DFT results

At the DFT-PBEsol level, the band of the antisymmetric Ir-C stretch of CH bonded to two C and Ir (mixed with the skeletal bend at CH bonded to two C and Ir; one mode per cell) at the reacting site after the step O-H* + Ir(MeCp)(chd) → O-Ir(chd)* + MeCpH (chd = 1,3-cyclohexadiene) on OH-terminated α-cristobalite SiO2(101) with 4.9 single Si-OH groups per nm² (simulation cell of 1.6 nm²) (remark: such values missed their lab check in r2SCAN+rVV10; the product may have lower forms) shows a wave number (harmonic) of 468 cm⁻¹.